Calculated properties

Crystal  Space group  Case  Functional  Remark  Result
Co4NiPt  P21/m  4 + 4 superlattice  SOGGA  -  density of states within about 0.4 eV of the Fermi level 1.114 states/eV per atom; spin polarisation near the Fermi level -57.97 %; largest spin moment on one atom 1.725 μB
HfMn2AsP  Pmmn  (2+2) SL  revTPSS  -  density of states within about 0.4 eV of the Fermi level 0.796 states/eV per atom
ordered MgGe0.5Si0.5N2  I-4  -  HSE  doubtful  hole mass (harmonic mean over directions) 1.352 m_e
InB2  P6/mmm  -  PBEsol+SOC  -  volume 11.5 Å³ per atom
HgBiAs  R3m  -  GGA-PBEsol  -  density 9.830 g/cm³; mean distance to the nearest neighbour 2.879 Å; lattice constant a 4.013 Å; lattice constant c 17.60 Å; mean distance from Bi to its 3 nearest neighbours 2.823 Å
ZrSe2  R3m  -  GFN1-xTB (tight binding)  doubtful: it relaxed to a cell whose proportions differ from the given one's by over 8%  elastic constant C33 66.63 GPa; elastic constant C44 0.73 GPa; Poisson's ratio (Hill average) 0.396
Rh2AlGa  Fm-3m  1 + 1 superlattice  r²SCAN  -  density 9.401 g/cm³; mean distance to the nearest neighbour 2.589 Å; lattice constant a 5.979 Å; mean distance from Al to its 8 nearest neighbours 2.589 Å; mean distance from Ga to its 8 nearest neighbours 2.589 Å
Fe2CoPdNi4  Pmma  2 + 2 superlattice  EAM (force field)  -  bulk modulus 151 GPa
Zn4S2TeSe  I-4  1 + 1 superlattice  HSE  -  computed band gap 2.49 eV
ordered Zr0.5Ti0.5Co2  F-43m  -  mBEEF  doubtful: it includes the strain energy of another functional's geometry  formation energy -0.23 eV per atom
TaWN  P4/nmm  -  MS2  -  computed band gap 0.00 eV
Hf2Ti3Rh  R-3m  -  r²SCAN  -  lattice constant a 5.541 Å; lattice constant c 12.14 Å; density 9.311 g/cm³; mean distance to the nearest neighbour 2.721 Å; mean distance from Ti to its 12 nearest neighbours 2.905 Å
Zr2Ti2Mn3Rh  P4mm  (2+2) SL  LAK  doubtful: it includes the strain energy of another functional's geometry  formation energy -0.21 eV per atom
ordered Ba0.5Sr0.5C2  C2/m  (2+2) SL  r²SCAN  -  hole mass (harmonic mean over directions) 3.479 m_e
Hf2CuPd  P4mm  (1+1) SL  rSCAN  -  density of states within about 0.4 eV of the Fermi level 0.495 states/eV per atom
Hf2SiGeO8  I-4m2  1 + 1 superlattice  PBE0  -  computed band gap 7.70 eV